Calculations on RuRh$_{2}$Co (No. 166) with PBEsol yield a density of states N(E) averaged over approximately E$_{F}$ ± 0.2 eV of 1.198 states/eV per atom, an average Fermi velocity of 4.346 10⁵ m/s, a spin polarization near E$_{F}$ of -12.87 %, a polycrystalline shear modulus in the Voigt-Reuss-Hill approximation of 168.2 GPa, a Hill Young's modulus E$_{H}$ of 421.1 GPa and a C$_{11}$ of 552.2 GPa.

Calculations on N substituting for O (site 4 of 4) in YScTa2O8 (C2) (1 in 16) with PBEsol yield an energy of substitution of 5.39 eV.

Calculations on the CaMnF$_{6}$ (001) surface (No. 225) (12.1 Å slab) with PBEsol+U (remark: doubtful: it includes the strain energy of another functional's geometry) yield a surface energy of 0.35 J/m^2.

With HSE06+BSE, we obtain for BaSrSn$_{2}$F$_{12}$ (No. 166) a lowest direct exciton binding energy of 2.053 eV, a lowest dipole-allowed exciton energy of 6.017 eV, a strong-absorption onset (α = 10 μm⁻¹) of 5.837 eV, an optical reflectivity at a wavelength of 589 nm of 4.882 % and a real refractive index (589 nm) of 1.567.

With r2SCAN+SOC, we obtain for a neutral N vacancy (next to 6 Ti) in Ti4NbCN4 (I4/mmm) (50-atom cell, from the pure elements) (remark: doubtful: it includes the strain energy of another functional's geometry) a defect formation energy of 2.94 eV.

With vdW-DF2, we obtain for the SnGe$_{2}$Se$_{2}$Te (100) surface (No. 36) (8.7 Å slab) a VBM depth below vacuum of 5.05 eV.

Calculations on Nb2Mo2CN3 (P2/m) with PBEsol (remark: without LO-TO splitting) yield a highest-frequency Γ mode without LO–TO splitting of 718 cm-1.

Calculations on LaYCu2Hf4N8 (Amm2) with HSE06 yield a ρ$_{calc}$ of 9.945 g/cm3, a mean nearest-neighbour distance of 2.097 Å, a lattice constant a of 11.15 Å, a length of lattice vector b of 3.268 Å, a c-axis length of 10.82 Å and an average distance from La to its 2 nearest neighbors of 2.381 Å.

Calculations on the (101) surface of Mg3IrAu2 (P4/mmm) (15.0 Å film) with HSE06 (remark: doubtful: it includes the strain energy of another functional's geometry) yield a surface energy of 1.45 J/m^2.

With HSE06, we obtain for Mn$_{2}$Pd$_{3}$Ag$_{4}$Au$_{2}$ (No. 12) (remark: doubtful: it includes the strain energy of another functional's geometry) a formation energy per atom of -0.26 eV per atom.

With r2SCAN+SOC, we obtain for Pt$_{2}$Cu$_{3}$ (No. 84) a formation energy per atom of -0.11 eV per atom.

Calculations on Ru substituting for Nb (next to 2 Au and 12 Nb) in Nb3Au2 (I4/mmm) (1 in 15) with r²SCAN yield a lattice constant a of 3.381 Å, a c-axis length of 15.28 Å, a doped-site bond distance d$_{avg}$, averaged over the 14 nearest neighbours of 3.006 Å and a volumetric strain based on volume per atom of -1.268 %.